DFT results

- bare (0001)-oriented cobalt surface, surface Co atom (bonded to 9 Co, and to C of the adsorbate; level with the adsorbate-free surface's top heavy atom; one of 2 alike) beside the adsorbed product of the step ZnEt2 → ZnEt* + Et*, coverage 1.19 per nm²: r²SCAN+rVV10 (remark: the product may have lower forms) shortest Co-Co bond distance 2.42 angstrom, largest bond length d(Co–Co) 2.50 angstrom, interatomic distance of the Co-C bond (substrate to adsorbate) 2.17 angstrom